Simulation summary

LDA gives Re3S4SeTe [Cm] a near-Fermi-level density of states (DOS, window half-width ≈ 0.4 eV) of 0.440 states/eV per atom.

HSE06 gives As3 Co4 La2 Sb1 [Amm2] (remark: doubtful: the cell isn't fully relaxed) a near-Fermi-level density of states (DOS, window half-width ≈ 0.4 eV) of 0.331 states/eV per atom, a spin polarization ratio near the Fermi energy of -2.99 %, a maximum local spin moment of 1.855 μ_B and an excess enthalpy over a mechanical mixture of I4/mmm LaCo₂As₂ and I4/mmm LaCo₂Sb₂ of -5.170 meV per atom.

r2SCAN gives intermetallic Ta₃VNb₂Ru₂ [Fmmm] a near-Fermi-level density of states (DOS, window half-width ≈ 0.4 eV) of 0.572 states/eV per atom, an ω_max(Γ) of the simulation cell of 274.5 1/cm and an excess enthalpy over a mechanical mixture of P4/mmm Ta₂NbRu and P4/mmm V₂NbRu of 29.09 meV per atom.

r2SCAN+SOC gives intermetallic V₂RhPt [P4/mmm] a near-Fermi-level density of states (DOS, window half-width ≈ 0.4 eV) of 0.845 states/eV per atom.